{"formula": "Fe8Co", "sg": "I4/mmm", "case": "(110) surface", "xc": "r2SCAN", "remark": "on the Fe side of (110), next to Fe", "r2SCAN H2O* dissociation barrier [eV]": 0.42, "r2SCAN dissociative adsorption energy of H2O (adjacent fragments) [eV]": -2.11, "r2SCAN transition-state energy for H2O dissociation [eV]": -0.089}
{"formula": "In5Te", "sg": "Cm", "case": "(20-1) surface", "xc": "r2SCAN", "remark": "on the In side of (20−1), next to In", "r2SCAN H2O* dissociation barrier [eV]": 1.19, "dissociative adsorption barrier of gas-phase H2O (r2SCAN) [eV]": 0.96, "r2SCAN dissociative adsorption energy of H2O (adjacent fragments) [eV]": 0.52, "r2SCAN transition-state energy for H2O dissociation [eV]": 0.964}